First-principles data

rs-MgO (16-f.u. supercell, 1 Mg replaced with Be), (001)-oriented film under +2% biaxial strain, monoclinic Cm phase, pseudocubic axes with a ≤ b; LDA (remark: the same calculation in r2SCAN+rVV10 missed its lab check; r2SCAN+rVV10 missed a lab check of how strain shifts anatase's soft mode); soft phonon frequency for polarization along a 338 cm⁻¹; soft-mode frequency ω_s in the b direction 338 cm⁻¹; polar soft-mode frequency ω_SM along c 406 cm⁻¹; Δε_soft/ε_ion along a 0.16; fractional soft-mode contribution to ε_ion along b 0.16; c-axis soft-mode contribution normalized to the c-axis ionic dielectric constant 0.10
amorphous TiO2 surface with an OH density of 4.1 nm⁻², reaction Ru(tmm)(CO)3 → Ru(tmm)(CO)2* + CO (Ru(tmm)(CO)3 = tricarbonyl(trimethylenemethane)ruthenium) at a full inhibitor layer of trimethoxy(propyl)silane (bound by Si(nPr)(OMe)3 + H* → SiC5H13O2* + CH4O; 2.0 per nm²), less one molecule per cell,, surface cell area 1.46 nm², p = 10 Pa; transition-state theory on r²SCAN+rVV10 (remark: not checked against measurements; an unconfirmed saddle; one patch of a glass that a learned potential made; with estimated vibrations); lg(A/s⁻¹) for the forward reaction of the adsorbed reactant, T = 250 °C 12.7; log10[k(250 °C)/s⁻¹] for the adsorbed precursor state reacting -6.7
a Si dangling bond (backed by two Si and one O) near the interface of HfO2 on Si(001), 0.4 Å into the Si from interface 1, the upper (001) face of Si against HfO2, total charge +1, reaction: among the atoms of Si-H + H in a bond of the channel, a step that breaks Si-H, Si-O and Si-H and forms Si-Si, Si-H, O-H and Hf-O; r2SCAN (remark: one path at one site in one model; not checked against measurements); ΔE_rxn 0.88 eV
bare TiN(100) slab, reaction Hf(MeCp)2Me(OMe) → Hf(MeCp)2(OMe)* + Me* (Hf(MeCp)2Me(OMe) = methoxo(methyl)bis(methylcyclopentadienyl)hafnium), surface cell area 1.16 nm²; rev-vdW-DF2//r²SCAN+rVV10 (remark: not checked against measurements); E(adsorbed products) − E(separated reactants) -1.25 eV
monoclinic HfO2 [P21/c], F on O's site next to Si on Hf's site, charge +1, on the O site with 3 Hf at 2.04 to 2.14 Å; r2SCAN; net Bader charge of one oxygen atom located 1.9 Å from the centre of the defect -1.41 e; net Bader charge of one oxygen atom located 2.0 Å from the centre of the defect -1.45 e; net Bader charge of one oxygen atom located 2.1 Å from the centre of the defect -1.46 e; net Bader charge of one oxygen atom located 2.3 Å from the centre of the defect -1.46 e; net Bader charge of one oxygen atom located 2.6 Å from the centre of the defect -1.27 e; net Bader charge of one oxygen atom located 3.0 Å from the centre of the defect -1.48 e
formation of SiHCl2SiCl3 from SiHCl3 and SiCl2 via gas-phase insertion; CCSD(T)//ωB97X-D3(BJ); ΔH_r(T = 298 K) -132.4 kJ/mol
bare Mo(110), reaction MoO2Cl2 → MoO2Cl* + Cl* at a full inhibitor layer of pivalic acid (bound by tBuCOOH → C5H9O* + O* + ½ H2; 2.6 per nm²), 1.54 nm² cell; r²SCAN+rVV10 (remark: not checked against measurements); E(adsorbed products) − E(separated reactants) -1.41 eV
perovskite-type SrTiO3 co-doped on the Sr sublattice with 1 Bi and 1 Li per 4 formula units, min-energy config. found, stress = 0, SG Pm; r²SCAN+rVV10 (remark: not checked against measurements); mean bond distance around Ti 1.925 Å; minimum Ti bond distance d_min 1.800 Å; effective number of neighbours coordinating titanium 5.2; maximum Ti displacement from the ideal position 0.26 Å; maximum O displacement from the ideal position 0.38 Å
4H-CSi, Ru_C, 4H phase, k-type C position, uncharged, defect conc. 1E20/cm3; PBEsol (partly with r²SCAN force constants) + T-matrix and Boltzmann transport (remark: the same calculation in r2SCAN missed its lab check; from a small supercell, whose images affect the defect strongly); mean inverse phonon lifetime at 2 THz from defect-induced force-constant changes alone 0.25 ns⁻¹; mean inverse phonon lifetime at 3 THz from defect-induced force-constant changes alone 58 ns⁻¹; mean inverse phonon lifetime at 4 THz from defect-induced force-constant changes alone 9.8 ns⁻¹; mean inverse phonon lifetime at 6 THz from defect-induced force-constant changes alone 75 ns⁻¹; mean inverse phonon lifetime at 8 THz from defect-induced force-constant changes alone 130 ns⁻¹; mean inverse phonon lifetime at 12 THz from defect-induced force-constant changes alone 110 ns⁻¹
amorphous SiO2 surface with an OH density of 4.1 nm⁻², trimethylaluminium adsorbed on a full inhibitor layer of bis(dimethylamino)dimethylsilane (bound by SiMe2(NMe2)2 + H* → SiC4H12N* + C2H7N; 2.1 per nm²), less one molecule per cell,, surface cell area 1.45 nm²; transition-state theory on HSE06-D3(BJ)//r²SCAN+rVV10 (remark: not checked against measurements; one patch of a glass that a learned potential made; the reference layer relaxed to a lower form; the slab has a lower form; with estimated vibrations); Arrhenius E_des for intact molecular desorption at 250 °C 1.11 eV; lg(k_des/s⁻¹), molecular desorption, T = 150 °C 4.4; lg(k_des/s⁻¹), molecular desorption, T = 250 °C 7.0; lg(k_des/s⁻¹), molecular desorption, T = 350 °C 8.7
Ga2O3 in the amorphous phase, O atom (bonded to 3 Ga at 1.87 to 2.00 Å), pristine structure from quench run 1; HSE06 on r²SCAN geometries (remark: such values missed their lab check; a learned potential made the glass); ¹⁷O quadrupolar coupling constant C_Q 4.71 MHz
amorphous InGaZnO4, Zn atom (with a share of the trapped electrons; neighbours O at 2.02, 2.04 and 2.13 Å; nearest metal In at 2.61 Å; 1.7 Å from the defect) at an O vacancy holding one H (charge -1; as H on metal; the missing O was bonded to 3 In and 1 Zn; nearest metals Zn at 1.7 Å, In at 2.0 Å, In at 2.3 Å, In at 2.3 Å and Zn at 3.0 Å); r²SCAN ΔSCF (remark: not checked against measurements; a learned potential made the glass; it may ionize in a larger cell; metals trap two of the electrons, and in HSE06 such forms are almost never as stable as charge +1; without the cell's charged background, about 0.2 eV higher per unit of positive charge); zinc 2p core-level binding energy minus its mean value in the film without defects -0.16 eV
aqueous conversion of [V(OH)2(H2O)4]⁺ (octahedral, triplet) to [V(OH)2(H2O)3]⁺ (trigonal bipyramidal, triplet), balanced with H2O(l); ωB97M-V/SMD//B3LYP-D4 with no outer waters (remark: not checked against measurements); standard Gibbs energy difference (products − reactants) at 25 °C 5.2 kJ/mol
TaSi2 [P6222], Co on Ta's site; optB86b-vdW on r²SCAN geometries (remark: not checked against measurements); E_sol(Co), μ_Co = E_bulk(Co), μ_Ta = E_bulk(Ta) 1.90 eV
gas-phase EI fragmentation pathway TaCl4(O2CH) + e⁻ → TaCl3(O2CH) + Cl⁺ + 2e⁻; PBE0-D3(BJ)//ωB97X-D3(BJ) (remark: not checked against measurements); minimum energy thermochemically required for the reaction at 0 K 16.80 eV
Ru(0001), with a full layer of H in fcc hollows, F atom (bonded to Ru of the surface) of adsorbed atomic F, coverage 0.99 per nm²; PBEsol ΔSCF on r²SCAN+rVV10 geometries (remark: its lab check passed, but had no case like this; at best metastable, as a reacted form is lower); F 1s BE (vs. E_F, one-point calibration to experiment) 681.63 eV